Calculated properties

We ran PBE+D3(BJ) on ordered Na0.125Li0.875F (Fm-3m) (remark: doubtful: it includes the strain energy of another functional's geometry) and found that its LiF–NaF mixing energy (Fm-3m endmembers as reference) is 30.26 meV atom⁻¹. When ordered Na0.625Li0.375F (I4/mmm) is calculated with DFT (PBEsol) (remark: doubtful: the cell and its end members may not have kept one structure), the LiF–NaF mixing energy (Fm-3m endmembers as reference) is 61.87 meV atom⁻¹.